| crystal | case | theory | remark | result |
|---|---|---|---|---|
| low-cristobalite SiO$_2$(101) with 4.9 single silanol groups per square nanometre | reaction O-H* + Hf(OMe)4 → O-Hf(OMe)3* + MeOH (first ligand exchange), 1.63 nm² slab cell | r2SCAN+rVV10 | - | d(Hf-O) of the new bond, product 1.95 angstrom |
| a-HfO$_2$ (6.7 OH/nm²) | reaction O-H* + HfCp(OMe)3 → O-Hf(OMe)3* + CpH (HfCp(OMe)3 = (cyclopentadienyl)trimethoxohafnium), lateral cell area: 1.19 nm² | r2SCAN+rVV10 | one patch of a glass that a learned potential made | d(Hf–O) of the new bond in the product 1.96 angstrom |
| (0001) face of 4H-SiC with a single OH on every outermost silicon | reaction O-H* + Hf(NMe2)4 → O-Hf(NMe2)3* + HNMe2 (with further changes of bonds; Hf(NMe2)4 = tetrakis(dimethylamido)hafnium), lateral cell area: 0.98 nm² | r2SCAN+rVV10 | includes a surface proton's move; on the hexagonally stacked one of this polytype's two terraces; other bonds change too | d(Hf–O) of the new bond in the product 2.29 angstrom |
| hydroxylated ($\bar{1}$11) surface of monoclinic ZrO$_2$, bearing 4.5 bridging OH groups per square nanometre | reaction O-Hf(NMe2)3* + H2O → O-Hf(NMe2)2(OH)* + HNMe2 (co-reactant's ligand exchange; following O-H* + Hf(NMe2)4 → O-Hf(NMe2)3* + HNMe2; the grafted Hf is bonded to two O of the surface), 1.33 nm² slab cell | r2SCAN+rVV10 | - | d(Hf-O) of the new bond, product 1.95 angstrom |